{"formula": "K₂Se₃", "sg": "Pnma, No. 62", "xc": "r²SCAN", "optical dielectric constant calculated with r2SCAN": 4.77}
{"formula": "Co₄LuP₃", "sg": "P4/mmm, No. 123", "xc": "GGA-PBE", "formation energy per atom [eV atom⁻¹]": -0.83}
{"formula": "CaCrLuO₄", "sg": "Pc, No. 7", "xc": "r2SCAN+U", "formation energy per atom [eV atom⁻¹]": -3.19}
{"formula": "F₆K₂LiNb", "sg": "I4/mmm, No. 139", "xc": "r²SCAN", "density [g/cm3]": 3.50, "energy relative to the most stable decomposition products [meV atom⁻¹]": 57, "cohesive energy [eV atom⁻¹]": 4.58}
{"formula": "AtBaH", "sg": "P4/nmm, No. 129", "xc": "r2SCAN+rVV10", "cell volume per atom [Å³/atom]": 30.0}
{"formula": "AlGaHLa", "sg": "I4₁md, No. 109", "xc": "r²SCAN", "calculated energy gap [eV]": 0.00}
{"formula": "CoLi₄O₄", "sg": "P1̄, No. 2", "xc": "r²SCAN", "calculated smallest direct band-gap energy Eg,dir [eV]": 1.35}
{"formula": "Mg2In2S5", "sg": "P-3m1", "xc": "r2SCAN+rVV10", "formation energy per atom [eV atom⁻¹]": -1.16}